orthorhombic ScBa₂Ni₃O₇ (space group Pmmm, #47), pressurized to 8 GPa by DFT (r2SCAN) -> total magnetic moment per atom 0.22 Bohr magnetons per atom
cubic perovskite calcium hafnate by DFT (PBE) -> m_e* 0.52 m0
Ba2TiPbO6 (space group P4/mmm), at 5 GPa by DFT (PBE) -> electronic DOS in a window of about ±0.2 eV centered on the Fermi energy 0.022 states/eV per atom
ZnAl2O4 spinel (space group Fd-3m) by HSE06@PBE -> calculated VBM–CBM gap 5.95 eV
TaNbN2 (space group Pmm2), at 3 GPa by DFT (PBEsol) -> cell volume per atom 10.5 Å³/atom
tetragonal FePdNiPt (space group P4/mmm, #123), -1.2% equibiaxial strain in (001) by MACE-MPA-0 (machine-learned potential) -> E_strained − E_unstrained 3.201 meV per atom, ⟨σ_∥⟩ (tension positive) -3.189 GPa
trigonal In₃GaTe₂Se₂ (space group P3m1, #156) by PBE+D3(BJ) -> enthalpy of formation -0.34 eV atom⁻¹
orthorhombic HfTi₃O₈ (space group C222, #21) by DFT (PBEsol) -> a-axis lattice constant 5.397 Å, lattice parameter b 9.840 Å, lattice parameter c 5.403 Å, density 5.209 g cm⁻³, average distance from each atom to its closest neighbor 1.937 Å, minimum first-shell coordination distance d_min of Ti 1.911 Å
PbSnSSe (space group R3m), +0.8% biaxial strain in the (0001) plane by LAK (remark: doubtful: it relaxed to a cell whose proportions differ from the given one's by over 8%) -> E_strained − E_unstrained 0.704 meV per atom, ⟨σ_∥⟩ (tension positive) 0.466 GPa
monoclinic Ag₂BrI (space group C2/m, #12) by GFN1-xTB (tight binding) -> cell volume per atom 27.1 Å³/atom
orthorhombic Hf₃Ta₅N₈ (space group Pmm2, #25) by PET-OMat-S (machine-learned potential) -> G_VRH 163.8 GPa, Hill-averaged Young's modulus 419.4 GPa, Poisson's ratio ν_H in the Hill approximation 0.281, speed of sound (longitudinal, polycrystalline) 6.069 km/s, transverse sound velocity v_t of the polycrystalline aggregate 3.352 km/s, elastic Debye temperature θ_D 499.2 K
trigonal K₂AgI₃ (space group P-3m1, #164) by DFT (LDA) -> hole eff. mass (directional harmonic avg.) 0.912 m0, G_VRH 8.75 GPa, Hill-averaged Young's modulus 23.54 GPa, C11 35.10 GPa, C12 20.85 GPa